| formula | space group | system | theory | remark | formation enthalpy [eV atom⁻¹] |
|---|---|---|---|---|---|
| AlLa2Si | Amm2, No. 38 | - | r2SCAN meta-GGA | - | -0.65 |
| Hf6NiGa2 | P-62m | - | DFT-LDA | doubtful: it includes the strain energy of another functional's geometry | -0.40 |
| Cd2Hg2STe3 | Pmmm, No. 47 | - | GAM | - | 0.02 |
| BiCd2AcO6 | R3, No. 146 | R3 ordering, 50% unlike pairs | HSE06 hybrid DFT | - | -1.62 |
| SnZn2GeAs4 | Ama2, No. 40 | - | GGA-PBEsol | - | -0.10 |
| PbSrBa2S4 | P2/m, No. 10 | - | DFT-LDA | doubtful: it includes the strain energy of another functional's geometry | -1.81 |
| ZrTiSe2S2 | P2/m | - | optB88-vdW | doubtful: it includes the strain energy of another functional's geometry | -1.53 |
| IF3 (iodine(III) fluoride) | P-1, No. 2 | - | rev-vdW-DF2 | doubtful: it relaxed to a cell whose proportions differ from the given one's by over 8% | -1.54 |